Calculated properties

compound, system, functional, closest C(ads)–Ir(surf) contact [Å], longest C-C bond length in the adsorbate [Å], C–H bond distance in the adsorbate [Å]
cyclo[CCHCHCHCH] adsorbed on Ir(111) precovered with 3.9 N per nm², 1.03 nm² cell, rev-vdW-DF2, 2.01, 1.47, 1.09